Calculated properties

We ran scalar-relativistic PBE0 on an isolated pair of neutral P and Cl atoms (lowest electronic state found, head-on collision, by centre-of-mass energy) (remark: not checked against measurements) and found that its distance of closest approach (at 1 eV) is 1.552 Å, its distance of closest approach (at 3 eV) is 1.492 Å, its distance of closest approach (at 10 eV) is 1.362 Å, its distance of closest approach (at 30 eV) is 1.181 Å, its distance of closest approach (at 100 eV) is 0.924 Å and its distance of closest approach (at 300 eV) is 0.651 Å. When a Co interstitial defect in B3 AlSb is calculated with DD-RSH-CAM (remark: a lower state may be missing; a further charge may be stable; this method missed its lab check), the highest stable charge is 1 e and the lowest stable charge is 0.00 e. We ran HSE06 on r2SCAN geometries on R3m InGaZnO4 with 11.1% of the In atoms replaced by Nb (1.4×10²¹ cm⁻³) (periodically doped crystal, Ga and Zn segregated by layer, neutral dopants in a C_s configuration, cell held at the pristine r2SCAN size and shape, no spin-orbit interaction) (remark: this method missed its lab check; another form is close in energy, and other methods may prefer it) and found that its Fermi level above the valence band edge is 4.203 eV, its rise of the absorption edge is 1.220 eV, its optical effective mass of the electrons is 0.493 m_e and its unscreened plasma energy is 1.95 eV. When a single Co adatom on monolayer WS2 (unreacted with the surface) is calculated with rev-vdW-DF2 (remark: the same calculation in r2SCAN+rVV10 missed its lab check), the binding energy against the free atom (positive if bound) is 2.50 eV.